| formula | space group | method | average nearest-neighbor distance at the 2-coordinate Co site [Å] |
|---|---|---|---|
| H4CoO2BrCl | Cm, No. 8 | DFT (PBE) | 2.011 |
| Ba4Co2P3Cl3 | C2/m, No. 12 | DFT (PBEsol) | 2.080 |
| Co3Bi2S2 | C2/m, No. 12 | DFT (PBE) | 2.157 |
| HfZrCoP | P21/m, No. 11 | DFT (PBE) | 2.313 |